Calculated properties

Q: What does rigid-ion Morse (force field) give for Sr$_3$NiO$_4$ (#167)?
A: The modulus of rigidity (Hill average) is 35.52 GPa, the aggregate Young's modulus Y (VRH) is 91.72 GPa, the second-order elastic constant C$_{11}$ is 128.1 GPa, the second-order elastic constant C$_{12}$ is 51.43 GPa, the second-order elastic constant C$_{13}$ is 43.21 GPa and the second-order elastic constant C$_{33}$ is 126.6 GPa.

Task: estimate the GAM result for AlSbSiS (#156) (remark: doubtful).
Answer: hole effective mass (harmonic mean over directions) 0.237 m0

Task: estimate the r²SCAN result for AlGa$_3$TiO$_8$ (#8) (under 10 GPa pressure).
Answer: d$_{max}$ from Ti to its first coordination shell 1.974 Å and volume change -5.845 %

Q: What does HSE give for BaSrPtGa (#160) (remark: without LO-TO splitting)?
A: The ω$_{max}$(Γ) is 175 1/cm.

Q: What does HSE give for MgInBr2Cl (P4/mmm) (+3% uniaxial strain along [110], other dimensions held)?
A: The average nearest-neighbor distance is 2.799 Å, the min. Cl–1NN distance is 2.444 Å and the d$_{max}$ from Cl to its first coordination shell is 2.444 Å.

Task: estimate the r²SCAN result for Sn2OFBr (Cmme).
Answer: volume 20 Å^3/atom

Q: What does r²SCAN give for LuZr3 (Pmm2)?
A: The enthalpy of formation is 0.0 eV atom⁻¹.

Task: estimate the GGA-PBEsol result for zinc-blende HgTe.
Answer: unit cell dimension a 6.510 Å, crystallographic density D$_x$ 7.901 g/cm³, average nearest-neighbor distance 2.819 Å, min. Hg–1NN distance 2.819 Å and d$_{max}$ from Hg to its first coordination shell 2.819 Å
In the lab, it shows a = 6.43 Å (300 K) and a density of 8.2 g/cm³ (300 K).

Q: What does PET-OMat-S (machine-learned potential) give for Sn$_3$PbSi$_2$ (#44) (+3.6% biaxial strain parallel to (100)) (remark: without LO-TO splitting)?
A: The ω$_{max}$(Γ) is 304 1/cm.

Task: estimate the SevenNet-l3i5 (machine-learned potential) result for ilmenite-type ZnSnO$_3$ (+3% biaxial strain parallel to (0001), zero out-of-plane strain).
Answer: energy difference ΔE with respect to the unstrained lattice 24.31 meV atom⁻¹ and average in-plane stress (tensile positive) 10.08 GPa

Q: What does DFT-LDA give for HgAt$_2$ (#137)?
A: The wavenumber of the lowest-lying optical phonon at the Brillouin zone centre (negative if imaginary) is 13.88 1/cm.

Q: What does GGA-PBEsol give for Sr2LaNbO6 (R-3) (on the lattice of Ba2LaNbO6) (remark: without LO-TO splitting)?
A: The ω$_{max}$(Γ) is 702 1/cm.

Q: What does r2SCAN+D3(BJ) give for 2H-SnS$_2$?
A: The unit cell dimension a is 3.659 Å, the length of lattice vector c is 5.955 Å, the crystallographic density D$_x$ is 4.398 g/cm³, the average nearest-neighbor distance is 2.569 Å and the mean interatomic distance between tin and its 6 nearest neighbouring atoms is 2.569 Å.
In experiments on it, a = 3.646, c = 5.88 Å (CdI2 type) and the density is 4.5 g/cm³ (berndtite, synthetic).

Q: What does r²SCAN give for InGa$_5$P$_4$As$_2$ (#1)?
A: The wavenumber of the lowest-lying optical phonon at the Brillouin zone centre (negative if imaginary) is 68.98 1/cm.

Task: estimate the SevenNet-l3i5+D3(BJ) (machine-learned potential) result for RbTaOBr4 (C2).
Answer: volume 28 Å^3/atom

Task: estimate the RS-DDH result for K3ScBr6 (C2/m).
Answer: computed bandgap energy 6.3 eV

Task: estimate the r²SCAN result for Nb6Cr (C2/m) (-0.5% uniaxial strain along [100]) (remark: without LO-TO splitting).
Answer: ω$_{max}$(Γ) 232 1/cm

Task: estimate the GGA-PBEsol result for VMn3Sn2C2 (P3m1).
Answer: polycrystalline shear wave velocity 3.182 km s⁻¹ and Debye characteristic temperature from elastic data 456.0 K

Task: estimate the r²SCAN result for CdZnTe$_2$ (#25) (remark: without LO-TO splitting).
Answer: ω$_{max}$(Γ) 188 1/cm

Task: estimate the rev-vdW-DF2 result for MgZnGe$_2$As$_4$ (#7) (remark: doubtful: it includes the strain energy of another functional's geometry).
Answer: ΔH$_{mix}$ relative to ZnGeAs$_2$ (Pna21) and MgGeAs$_2$ (Pna21) 6.500 meV atom⁻¹

Task: estimate the PET-OMat-S (machine-learned potential) result for Hg2Cd3S4Se (R3m) (+2% biaxial strain in the (0001) plane).
Answer: energy difference ΔE with respect to the unstrained lattice 5.868 meV atom⁻¹ and average in-plane stress (tensile positive) 1.694 GPa

Task: estimate the SevenNet-l3i5 (machine-learned potential) result for Cd$_2$Si$_2$Bi$_3$Sb (#5) (remark: without LO-TO splitting).
Answer: ω$_{max}$(Γ) 280 1/cm

Task: estimate the HSE result for RbNaHgF$_6$ (#149).
Answer: computed bandgap energy 0.0 eV

Task: estimate the r²SCAN result for MoPt (P-6m2).
Answer: average DOS within approximately ±0.2 eV of the Fermi level 0.727 states/eV per atom, average electron speed at the Fermi level 5.894 10⁵ m/s, free-carrier plasma energy averaged over all directions 7.065 eV, bare in-plane plasma frequency ω$_p$,ab 7.276 eV, Drude plasma energy ħω_p along the c axis 6.623 eV and directionally averaged resistivity–mean free path product 6.490 10⁻¹⁶ Ω m²